DFT results

Tc3Sm2Ca3O12 (P-1)
functional: HSE06
density: 6.09 g/cm^3
decomposition energy ΔEd (compound minus competing phases): 53 meV atom⁻¹

Zn4Te3Se (P-4m2)
functional: r2SCAN+rVV10
density: 5.64 g/cm^3
crystal binding energy relative to isolated atoms: 2.71 eV per atom

SrGeO4H2 (Cc)
functional: r2SCAN+rVV10
density: 4.12 g/cm^3
decomposition energy ΔEd (compound minus competing phases): -7 meV atom⁻¹
crystal binding energy relative to isolated atoms: 4.79 eV per atom

Fe2KP2 (I4/mmm)
functional: r2SCAN+rVV10
density: 3.70 g/cm^3
decomposition energy ΔEd (compound minus competing phases): -24 meV atom⁻¹
crystal binding energy relative to isolated atoms: 4.04 eV per atom
N(EF): 0.45 per eV per atom

BeGa3SbTe4 (P1)
functional: r²SCAN
density: 5.38 g/cm^3
decomposition energy ΔEd (compound minus competing phases): 19 meV atom⁻¹
crystal binding energy relative to isolated atoms: 3.04 eV per atom

YRb3F6 (P2_1/c)
functional: GGA-PBEsol
density: 3.70 g/cm^3

Mg3LaN3 (P-31m)
functional: r²SCAN
density: 4.11 g/cm^3
crystal binding energy relative to isolated atoms: 4.24 eV per atom

Pa2GeAsTe2 (P4_2/mmc)
functional: GGA-PBEsol
density: 9.94 g/cm^3
N(EF): 0.97 per eV per atom

Cd2Ni6CN (P4/mmm)
functional: r²SCAN
density: 8.98 g/cm^3
decomposition energy ΔEd (compound minus competing phases): 6 meV atom⁻¹
crystal binding energy relative to isolated atoms: 4.29 eV per atom
N(EF): 0.53 per eV per atom

MgPtH6 (Fm-3m)
functional: r²SCAN
density: 4.29 g/cm^3
decomposition energy ΔEd (compound minus competing phases): 123 meV atom⁻¹
crystal binding energy relative to isolated atoms: 2.78 eV per atom

MoRbNS2 (Cmcm)
functional: r2SCAN+rVV10
density: 3.47 g/cm^3
decomposition energy ΔEd (compound minus competing phases): 158 meV atom⁻¹
crystal binding energy relative to isolated atoms: 4.34 eV per atom

Mn4Sb3As (P63/mmc)
functional: r²SCAN
density: 6.62 g/cm^3
crystal binding energy relative to isolated atoms: 3.18 eV per atom
N(EF): 0.409 per eV per atom

Li3Ni9BC2 (P-62m)
functional: r²SCAN
density: 6.50 g/cm^3
crystal binding energy relative to isolated atoms: 4.62 eV per atom
N(EF): 0.29 per eV per atom

HfZnN2 (Pna2_1)
functional: r²SCAN
density: 8.44 g/cm^3
decomposition energy ΔEd (compound minus competing phases): 56 meV atom⁻¹
crystal binding energy relative to isolated atoms: 5.47 eV per atom

MnNi6CuH2 (Fm-3m)
functional: r²SCAN
density: 8.53 g/cm^3
decomposition energy ΔEd (compound minus competing phases): 44 meV atom⁻¹
crystal binding energy relative to isolated atoms: 4.01 eV per atom
N(EF): 0.77 per eV per atom

FeCsO4 (P-1)
functional: r2SCAN+U
density: 3.62 g/cm^3
decomposition energy ΔEd (compound minus competing phases): 66 meV atom⁻¹

ReAu2Cl6 (I4/m)
functional: r2SCAN+rVV10
density: 5.69 g/cm^3
decomposition energy ΔEd (compound minus competing phases): 99 meV atom⁻¹
crystal binding energy relative to isolated atoms: 3.15 eV per atom

Zn2Mg3CaP4 (P-3m1)
functional: r²SCAN
density: 3.20 g/cm^3
decomposition energy ΔEd (compound minus competing phases): 4 meV atom⁻¹
crystal binding energy relative to isolated atoms: 3.21 eV per atom

OsLa (P6_3/mmc)
functional: r2SCAN+rVV10
density: 10.23 g/cm^3
decomposition energy ΔEd (compound minus competing phases): 122 meV atom⁻¹
crystal binding energy relative to isolated atoms: 6.34 eV per atom
N(EF): 0.89 per eV per atom

Bi2TiO4Cl2 (I4/mmm)
functional: HSE06+D3
density: 6.82 g/cm^3

MnAgLiBr4 (P2/m)
functional: r2SCAN+U+rVV10
density: 4.71 g/cm^3
decomposition energy ΔEd (compound minus competing phases): 13 meV atom⁻¹

PaOF3 (P3)
functional: r2SCAN+rVV10
density: 5.16 g/cm^3
decomposition energy ΔEd (compound minus competing phases): 45 meV atom⁻¹
crystal binding energy relative to isolated atoms: 6.42 eV per atom

FeBaF4 (I4/mcm)
functional: r2SCAN+U
density: 4.38 g/cm^3
measured: FeBaF4 (Cmc21): density = 4.74 g/cm³

BeCaLi2N2 (Pnnm)
functional: r²SCAN
density: 2.24 g/cm^3
crystal binding energy relative to isolated atoms: 3.96 eV per atom